Ga4AlSb5 [I-4] | GGA-PBEsol | softest optical mode frequency at q = 0 (negative if unstable): 66.02 cm-1 | lattice thermal conductivity at 300 K, averaged over x, y and z: 29.78 W/m-K | 300 K lattice thermal conductivity (LTC) transverse to the c axis: 29.63 W/m-K | phonon thermal conductivity along the c-axis at 300 K: 30.10 W/m-K | isotropic average of the lattice thermal conductivity tensor at 300 K in the absence of isotopic disorder: 30.47 W/m-K
TiPtS₂Se₂ [P-3m1, #164], at 4.5 GPa | r²SCAN+D3(BJ) | softest optical mode frequency at q = 0 (negative if unstable): 50.61 cm-1